{"compound": "a-HfO2 slab with 6.7 surface OH per nm²", "system": "tetrakis(tert-butoxo)hafnium adsorbed on a full inhibitor layer of acetic acid (bound by AcOH + OH* → C2H3O2* + H2O; 6.7 per nm²), less one molecule per cell,, 1.19 nm² surface unit cell", "method": "transition-state theory on ωB97M-V//r²SCAN+rVV10", "remark": "not checked against measurements; crowded by its periodic images; one patch of a glass that a learned potential made; with estimated vibrations", "Arrhenius activation energy Ea,des for desorption of the intact molecule, T = 250 °C [eV]": 1.29, "common logarithm of k_des in s⁻¹ for the molecularly adsorbed species leaving intact at 150 °C": 6.8, "common logarithm of k_des in s⁻¹ for the molecularly adsorbed species leaving intact at 250 °C": 9.8, "common logarithm of k_des in s⁻¹ for the molecularly adsorbed species leaving intact at 350 °C": 11.8}
{"compound": "a-In–Ga–Zn–O with cation ratio In:Ga:Zn = 2:3:1", "system": "H atom (neighbours Ga at 1.60 Å (which has 3 O), In at 1.92 Å (5 O); nearest O at 2.43 and 2.50 Å) at an O vacancy holding one H (charge +1; as H on metal; the missing O was bonded to 2 In, 1 Ga and 1 Zn; nearest metals Ga at 1.8 Å, In at 2.1 Å, Zn at 2.5 Å, In at 2.5 Å and In at 3.6 Å)", "method": "HSE06 on r²SCAN geometries", "remark": "such values missed their lab check, which had only other elements; a learned potential made the glass", "electric quadrupole coupling constant C_Q of the ²H nucleus [MHz]": 0.102, "electric field gradient asymmetry parameter": 0.09}
{"compound": "reaction Ru(cymene)(tmm)(g) + 14 HCOOH(g) → Ru(s) + 28 CO(g) + 24 H2(g)", "system": "cymene: p-cymene, tmm: trimethylenemethane", "method": "ωB97M(2) with measured sublimation enthalpies", "remark": "the same calculation in ωB97M-V missed its lab check", "enthalpy change of the reaction at 298 K [eV]": 22.08}
{"compound": "disordered RuO2 layer on Ru(0001), with 3.8 OH per nm² (a model of ruthenium's native oxide)", "system": "reaction Ru(tmm)(CO)3 → Ru(tmm)(CO)2* + CO (Ru(tmm)(CO)3 = tricarbonyl(trimethylenemethane)ruthenium) at a full inhibitor layer of acetic acid (bound by AcOH + OH* → C2H3O2* + H2O; 3.8 per nm²), less one molecule per cell,, at a gas pressure of 10 Pa, in a 1.57 nm² simulation cell", "method": "transition-state theory on r²SCAN+rVV10", "remark": "not checked against measurements; from a constrained structure, not a true saddle; one patch of a glass that a learned potential made; the reference layer relaxed to a lower form; the true top may be higher; with estimated vibrations", "Arrhenius Ea of the reaction from the adsorbed state at 250 °C [eV]": 1.25, "log10 of the attempt frequency for reaction from the adsorbed state in s⁻¹ at 250 °C": 12.4, "log k (base 10, k in s⁻¹) for the surface reaction from the adsorbed state at 250 °C": 0.4, "log10 of the probability of reaction per gas-surface collision at 250 °C": -10.5}
{"compound": "amorphous indium gallium zinc oxide (In:Ga:Zn = 5:1:6 in atomic ratio) with interstitial oxygen", "system": "at a site where it rests at charge 0 as a peroxide ion, with O bonded to In at 2.24 Å, In at 2.31 Å, Zn at 2.42 Å, and O bonded to In at 2.20 Å, In at 2.31 Å, In at 2.35 Å, Fermi level at the conduction band minimum, against ½O2", "method": "HSE06", "remark": "a learned potential made the glass; not checked against measurements, and a related check on crystals missed; a single hole may be bound too weakly; one site in one model", "E^f (q = -1) [eV]": 0.24}
{"compound": "dissociative electron capture by gaseous BCl(NH2)2 to form the BCl(NH2)⁻ anion and neutral NH2", "method": "CCSD(T)//ωB97X-D3(BJ)", "remark": "not checked against measurements", "reaction threshold energy from thermochemistry at 0 K [eV]": 4.74}
{"compound": "gas-phase ligand exchange Ni(EtCp)2 + AlH3 → NiH(EtCp) + AlH2(EtCp)", "method": "PW6B95-D3(BJ)//ωB97X-D3(BJ)", "remark": "not checked against measurements", "enthalpy of reaction at 298 K [kJ/mol]": 76.0}
{"compound": "gas-phase dissociative ionization e⁻ + SiH(OMe)3 → SiH(OMe)2⁺ + OCH3 + 2 e⁻", "method": "B2GP-PLYP-D3(BJ)//ωB97X-D3(BJ)", "remark": "not checked against measurements", "reaction threshold energy from thermochemistry at 0 K [eV]": 11.45}
{"compound": "underdense amorphous InGaZnO4 of density 5.53 g/cm³", "system": "O atom (bonded to 3 In; 3.28 Å from the defect) at an O vacancy (charge +2; the missing O was bonded to 3 In and 1 Ga; nearest metals In at 1.7 Å, Ga at 2.5 Å, In at 2.5 Å, In at 2.6 Å and Zn at 3.0 Å)", "method": "LAK on r²SCAN geometries", "remark": "such values missed their lab check; a learned potential made the glass; includes a lasting rearrangement of the glass; the sign means little, as η is near 1", "C_Q(¹⁷O) [MHz]": 4.49}
{"compound": "a-In–Ga–Zn–O with cation ratio In:Ga:Zn = 1:4:1", "system": "Zn atom (bonded to 5 O; 2.40 Å from the defect) at an O vacancy holding one H (charge -1; as H on metal; the missing O was bonded to 3 Ga; nearest metals Ga at 1.8 Å, Ga at 2.0 Å, Ga at 2.3 Å, In at 2.8 Å and Ga at 2.9 Å)", "method": "r2SCAN", "remark": "such values missed their lab check; a learned potential made the glass; metals trap two of the electrons, and in HSE06 such forms are almost never as stable as charge +1; includes a lasting rearrangement of the glass", "⁶⁷Zn quadrupole coupling C_Q (eQV_zz/h) [MHz]": 14.3, "electric field gradient asymmetry parameter": 0.47}
{"compound": "the aqueous cleavage of the Si-N bond of Si(NH2)2(OH)-NHSiH3 (a cluster model of silicon nitride) by NH3", "system": "3 further explicit waters, etchant at 1 mol/L, associative path", "method": "r²SCAN-D4/SMD//B3LYP-D4", "remark": "this method missed its lab check", "Gibbs free energy of association of the separated reactants into the reactant complex at 25 °C [kJ/mol]": 10.9, "first transition-state free energy referenced to the reactants at infinite separation (silicon–nitrogen bond formation, 25 °C) [kJ/mol]": 51.1, "Gibbs free energy of the first intermediate (adduct) relative to the separated reactants at 25 °C [kJ/mol]": 44.5, "ΔG‡(TS2, H transfer) measured from the separated reactants at 25 °C [kJ/mol]": 74.6, "second-intermediate free energy referenced to the free reactants (adduct, 25 °C) [kJ/mol]": 77.8, "G(INT3, adduct) − G(separated reactants) at 25 °C [kJ/mol]": 67.1}
{"compound": "N2O adsorbed on Ni(111)", "method": "detailed balance with unit sticking on rev-vdW-DF2", "remark": "this method missed its lab check on binding energies", "log10(kd/s⁻¹) for desorption at 200 °C": 10.2, "log10(kd/s⁻¹) for desorption at 300 °C": 11.3, "log10(kd/s⁻¹) for desorption at 400 °C": 12.0}